{"formula": "MnAg2Au8", "sg": "C2/m", "xc": "r2SCAN", "44 component of the elastic stiffness tensor in Voigt notation [GPa]": 42.0, "55 component of the elastic stiffness tensor in Voigt notation [GPa]": 22.9, "66 component of the elastic stiffness tensor in Voigt notation [GPa]": 41.1, "15 component of the elastic stiffness tensor in Voigt notation [GPa]": -5.9, "25 component of the elastic stiffness tensor in Voigt notation [GPa]": 1.0, "35 component of the elastic stiffness tensor in Voigt notation [GPa]": 7.2}
{"formula": "Pt2CuGa", "sg": "Cmmm", "xc": "r2SCAN", "44 component of the elastic stiffness tensor in Voigt notation [GPa]": 78.4, "55 component of the elastic stiffness tensor in Voigt notation [GPa]": 54.7, "66 component of the elastic stiffness tensor in Voigt notation [GPa]": 85.0}
{"formula": "PdAgZn2", "sg": "Fm-3m", "xc": "r2SCAN", "11 component of the elastic stiffness tensor in Voigt notation [GPa]": 144, "12 component of the elastic stiffness tensor in Voigt notation [GPa]": 130, "44 component of the elastic stiffness tensor in Voigt notation [GPa]": 72.0}
{"formula": "BSe", "sg": "R-3m", "xc": "r²SCAN+rVV10", "11 component of the elastic stiffness tensor in Voigt notation [GPa]": 252, "12 component of the elastic stiffness tensor in Voigt notation [GPa]": 38.5, "13 component of the elastic stiffness tensor in Voigt notation [GPa]": 7.2, "33 component of the elastic stiffness tensor in Voigt notation [GPa]": 35.5, "44 component of the elastic stiffness tensor in Voigt notation [GPa]": 11.9, "14 component of the elastic stiffness tensor in Voigt notation [GPa]": -0.7}
{"formula": "Ga2Te3", "sg": "I41md", "xc": "r²SCAN+rVV10", "11 component of the elastic stiffness tensor in Voigt notation [GPa]": 56.2, "12 component of the elastic stiffness tensor in Voigt notation [GPa]": 12.2, "13 component of the elastic stiffness tensor in Voigt notation [GPa]": 7.9, "33 component of the elastic stiffness tensor in Voigt notation [GPa]": 33.8, "44 component of the elastic stiffness tensor in Voigt notation [GPa]": 16.0, "66 component of the elastic stiffness tensor in Voigt notation [GPa]": 4.8}
{"formula": "Ca2CuSi", "sg": "P21/m", "xc": "r2SCAN", "46 component of the elastic stiffness tensor in Voigt notation [GPa]": 0.3}
{"formula": "Ti6VBi", "sg": "Amm2", "xc": "r2SCAN", "remark": "elastically unstable", "11 component of the elastic stiffness tensor in Voigt notation [GPa]": 166, "12 component of the elastic stiffness tensor in Voigt notation [GPa]": 103, "13 component of the elastic stiffness tensor in Voigt notation [GPa]": 44.5, "22 component of the elastic stiffness tensor in Voigt notation [GPa]": 137, "23 component of the elastic stiffness tensor in Voigt notation [GPa]": 84.2, "33 component of the elastic stiffness tensor in Voigt notation [GPa]": 164}
{"formula": "BiMgF5", "sg": "C2/c", "xc": "r2SCAN", "44 component of the elastic stiffness tensor in Voigt notation [GPa]": 35.1, "55 component of the elastic stiffness tensor in Voigt notation [GPa]": 53.1, "66 component of the elastic stiffness tensor in Voigt notation [GPa]": 17.3, "15 component of the elastic stiffness tensor in Voigt notation [GPa]": 39.9, "25 component of the elastic stiffness tensor in Voigt notation [GPa]": -25.1, "35 component of the elastic stiffness tensor in Voigt notation [GPa]": -23.2}
{"formula": "Ca3Rh4Al12", "sg": "P63/mmc", "xc": "r2SCAN", "11 component of the elastic stiffness tensor in Voigt notation [GPa]": 224, "12 component of the elastic stiffness tensor in Voigt notation [GPa]": 71.2, "13 component of the elastic stiffness tensor in Voigt notation [GPa]": 51.0, "33 component of the elastic stiffness tensor in Voigt notation [GPa]": 232, "44 component of the elastic stiffness tensor in Voigt notation [GPa]": 68.3}
{"formula": "antiperovskite Sr3SbN", "sg": "Pm-3m", "xc": "r²SCAN+rVV10", "11 component of the elastic stiffness tensor in Voigt notation [GPa]": 114, "12 component of the elastic stiffness tensor in Voigt notation [GPa]": 21.0, "44 component of the elastic stiffness tensor in Voigt notation [GPa]": 40.8}
{"formula": "AgIn3As2S2", "sg": "P-4m2", "xc": "r²SCAN+rVV10", "11 component of the elastic stiffness tensor in Voigt notation [GPa]": 100, "12 component of the elastic stiffness tensor in Voigt notation [GPa]": 34.2, "13 component of the elastic stiffness tensor in Voigt notation [GPa]": 51.4, "33 component of the elastic stiffness tensor in Voigt notation [GPa]": 73.6, "44 component of the elastic stiffness tensor in Voigt notation [GPa]": 22.6, "66 component of the elastic stiffness tensor in Voigt notation [GPa]": 13.0}
{"formula": "Th7Ir3", "sg": "P63mc", "xc": "r2SCAN", "11 component of the elastic stiffness tensor in Voigt notation [GPa]": 127, "12 component of the elastic stiffness tensor in Voigt notation [GPa]": 68.8, "13 component of the elastic stiffness tensor in Voigt notation [GPa]": 55.1, "33 component of the elastic stiffness tensor in Voigt notation [GPa]": 110, "44 component of the elastic stiffness tensor in Voigt notation [GPa]": 24.2}
{"formula": "FePt3Sb8", "sg": "P2/m", "xc": "r2SCAN", "11 component of the elastic stiffness tensor in Voigt notation [GPa]": 145, "12 component of the elastic stiffness tensor in Voigt notation [GPa]": 95.5, "13 component of the elastic stiffness tensor in Voigt notation [GPa]": 63.0, "22 component of the elastic stiffness tensor in Voigt notation [GPa]": 141, "23 component of the elastic stiffness tensor in Voigt notation [GPa]": 44.4, "33 component of the elastic stiffness tensor in Voigt notation [GPa]": 231}
{"formula": "NdPO4", "sg": "P21/c", "xc": "r2SCAN", "46 component of the elastic stiffness tensor in Voigt notation [GPa]": -14.5}
{"formula": "Ti4MoMn5", "sg": "P4/mmm", "xc": "r2SCAN", "11 component of the elastic stiffness tensor in Voigt notation [GPa]": 320, "12 component of the elastic stiffness tensor in Voigt notation [GPa]": 80.1, "13 component of the elastic stiffness tensor in Voigt notation [GPa]": 71.5, "33 component of the elastic stiffness tensor in Voigt notation [GPa]": 279, "44 component of the elastic stiffness tensor in Voigt notation [GPa]": 65.9, "66 component of the elastic stiffness tensor in Voigt notation [GPa]": 69.7}
{"formula": "Y2NiGe3", "sg": "P6/mmm", "xc": "r2SCAN", "11 component of the elastic stiffness tensor in Voigt notation [GPa]": 223, "12 component of the elastic stiffness tensor in Voigt notation [GPa]": 79.9, "13 component of the elastic stiffness tensor in Voigt notation [GPa]": 39.6, "33 component of the elastic stiffness tensor in Voigt notation [GPa]": 150, "44 component of the elastic stiffness tensor in Voigt notation [GPa]": 56.6}
{"formula": "Y8C3O", "sg": "R-3m", "xc": "r²SCAN+rVV10", "11 component of the elastic stiffness tensor in Voigt notation [GPa]": 168, "12 component of the elastic stiffness tensor in Voigt notation [GPa]": 47.4, "13 component of the elastic stiffness tensor in Voigt notation [GPa]": 25.5, "33 component of the elastic stiffness tensor in Voigt notation [GPa]": 142, "44 component of the elastic stiffness tensor in Voigt notation [GPa]": 22.5, "14 component of the elastic stiffness tensor in Voigt notation [GPa]": 5.6}
{"formula": "CoSnTeO6", "sg": "P-31c", "xc": "r²SCAN+U", "11 component of the elastic stiffness tensor in Voigt notation [GPa]": 298, "12 component of the elastic stiffness tensor in Voigt notation [GPa]": 153, "13 component of the elastic stiffness tensor in Voigt notation [GPa]": 74.6, "33 component of the elastic stiffness tensor in Voigt notation [GPa]": 162, "44 component of the elastic stiffness tensor in Voigt notation [GPa]": 52.3, "15 component of the elastic stiffness tensor in Voigt notation [GPa]": -11.8}
{"formula": "Ba5(AsO4)2(SO4)S", "sg": "Pm", "xc": "r2SCAN", "11 component of the elastic stiffness tensor in Voigt notation [GPa]": 89.2, "12 component of the elastic stiffness tensor in Voigt notation [GPa]": 41.8, "13 component of the elastic stiffness tensor in Voigt notation [GPa]": 33.9, "22 component of the elastic stiffness tensor in Voigt notation [GPa]": 104, "23 component of the elastic stiffness tensor in Voigt notation [GPa]": 42.2, "33 component of the elastic stiffness tensor in Voigt notation [GPa]": 89.2}
{"formula": "MgIrPdGa", "sg": "Pmmm", "xc": "r2SCAN", "44 component of the elastic stiffness tensor in Voigt notation [GPa]": 7.7, "55 component of the elastic stiffness tensor in Voigt notation [GPa]": 86.2, "66 component of the elastic stiffness tensor in Voigt notation [GPa]": 97.3}
{"formula": "Ti2Rh", "sg": "Cmcm", "xc": "r2SCAN", "44 component of the elastic stiffness tensor in Voigt notation [GPa]": 89.6, "55 component of the elastic stiffness tensor in Voigt notation [GPa]": 62.3, "66 component of the elastic stiffness tensor in Voigt notation [GPa]": 73.8}
{"formula": "Sc4AsP3", "sg": "Cmmm", "xc": "r2SCAN", "44 component of the elastic stiffness tensor in Voigt notation [GPa]": 54.8, "55 component of the elastic stiffness tensor in Voigt notation [GPa]": 91.1, "66 component of the elastic stiffness tensor in Voigt notation [GPa]": 54.9}
{"formula": "C20H20Br4I2N4", "sg": "P-1", "xc": "r²SCAN+rVV10", "44 component of the elastic stiffness tensor in Voigt notation [GPa]": 7.8, "55 component of the elastic stiffness tensor in Voigt notation [GPa]": 8.6, "66 component of the elastic stiffness tensor in Voigt notation [GPa]": 7.8, "14 component of the elastic stiffness tensor in Voigt notation [GPa]": -1.9, "15 component of the elastic stiffness tensor in Voigt notation [GPa]": 2.9, "16 component of the elastic stiffness tensor in Voigt notation [GPa]": -3.0}
{"formula": "La3Y2In", "sg": "P-1", "xc": "r2SCAN", "44 component of the elastic stiffness tensor in Voigt notation [GPa]": 12.5, "55 component of the elastic stiffness tensor in Voigt notation [GPa]": 21.0, "66 component of the elastic stiffness tensor in Voigt notation [GPa]": 22.7, "14 component of the elastic stiffness tensor in Voigt notation [GPa]": 1.7, "15 component of the elastic stiffness tensor in Voigt notation [GPa]": -2.1, "16 component of the elastic stiffness tensor in Voigt notation [GPa]": -0.2}
{"formula": "Nb15MoO40F", "sg": "C2", "xc": "r2SCAN", "46 component of the elastic stiffness tensor in Voigt notation [GPa]": 3.7}
{"formula": "Ba(BF4)2", "sg": "C2/m", "xc": "r2SCAN", "11 component of the elastic stiffness tensor in Voigt notation [GPa]": 101, "12 component of the elastic stiffness tensor in Voigt notation [GPa]": 23.8, "13 component of the elastic stiffness tensor in Voigt notation [GPa]": 29.0, "22 component of the elastic stiffness tensor in Voigt notation [GPa]": 89.1, "23 component of the elastic stiffness tensor in Voigt notation [GPa]": 27.6, "33 component of the elastic stiffness tensor in Voigt notation [GPa]": 59.2}
{"formula": "(C6H6O2)(C10H2N4)", "sg": "P-1", "xc": "r²SCAN+rVV10", "45 component of the elastic stiffness tensor in Voigt notation [GPa]": -1.4, "46 component of the elastic stiffness tensor in Voigt notation [GPa]": 1.6, "56 component of the elastic stiffness tensor in Voigt notation [GPa]": -0.6}
{"formula": "BaHfSe3", "sg": "C2/c", "xc": "r²SCAN+rVV10", "remark": "elastically unstable", "11 component of the elastic stiffness tensor in Voigt notation [GPa]": 65.9, "12 component of the elastic stiffness tensor in Voigt notation [GPa]": 26.8, "13 component of the elastic stiffness tensor in Voigt notation [GPa]": 16.8, "22 component of the elastic stiffness tensor in Voigt notation [GPa]": 73.6, "23 component of the elastic stiffness tensor in Voigt notation [GPa]": 19.8, "33 component of the elastic stiffness tensor in Voigt notation [GPa]": 119}
{"formula": "TiMo4Cr", "sg": "C2/m", "xc": "r2SCAN", "11 component of the elastic stiffness tensor in Voigt notation [GPa]": 315, "12 component of the elastic stiffness tensor in Voigt notation [GPa]": 168, "13 component of the elastic stiffness tensor in Voigt notation [GPa]": 140, "22 component of the elastic stiffness tensor in Voigt notation [GPa]": 324, "23 component of the elastic stiffness tensor in Voigt notation [GPa]": 120, "33 component of the elastic stiffness tensor in Voigt notation [GPa]": 364}
{"formula": "ErNiGe2", "sg": "Cmcm", "xc": "r2SCAN", "11 component of the elastic stiffness tensor in Voigt notation [GPa]": 153, "12 component of the elastic stiffness tensor in Voigt notation [GPa]": 85.1, "13 component of the elastic stiffness tensor in Voigt notation [GPa]": 74.0, "22 component of the elastic stiffness tensor in Voigt notation [GPa]": 174, "23 component of the elastic stiffness tensor in Voigt notation [GPa]": 118, "33 component of the elastic stiffness tensor in Voigt notation [GPa]": 152}
{"formula": "Y3ReO7", "sg": "C2221", "xc": "r2SCAN", "44 component of the elastic stiffness tensor in Voigt notation [GPa]": 94.7, "55 component of the elastic stiffness tensor in Voigt notation [GPa]": 82.3, "66 component of the elastic stiffness tensor in Voigt notation [GPa]": 68.7}
{"formula": "Ti6AlSi", "sg": "P-6m2", "xc": "r2SCAN", "11 component of the elastic stiffness tensor in Voigt notation [GPa]": 174, "12 component of the elastic stiffness tensor in Voigt notation [GPa]": 138, "13 component of the elastic stiffness tensor in Voigt notation [GPa]": 72.0, "33 component of the elastic stiffness tensor in Voigt notation [GPa]": 260, "44 component of the elastic stiffness tensor in Voigt notation [GPa]": 71.3}